First-principles data

HfZrO4 in P-1, Mn on Zr's site, an ordered alloy, with the pure elements as reservoirs; r²SCAN with HSE06 band edges (remark: not checked against measurements); formation energy with Fermi level in mid gap: 6.11 eV; most stable charge with Fermi level in mid gap: -1 e